Task: estimate the DFT-PBE result for half-Heusler MgNiBi (space group F-43m) (under an applied pressure of 3 GPa).
Answer: lattice constant a 6.189 Å, volumetric mass density 8.179 g/cm^3, average nearest-neighbor distance 2.680 Å, minimum first-shell distance around Bi 2.680 Å, maximum distance from Bi to its first-shell neighbors 2.680 Å and ΔV/V_0 -4.099 %
As measured, MgNiBi (MgAgAs type, F-43m) at ambient pressure has a = 6.162 Å.